First-principles data

crystal  space group  case  theory  strain energy Es [meV/atom]  applied uniaxial stress (σ > 0 for tension) [GPa]
calcium hexaboride (CaB6)  Pm-3m, no. 221  -0.75% uniaxial strain along [001]  r2SCAN  0.859  -3.318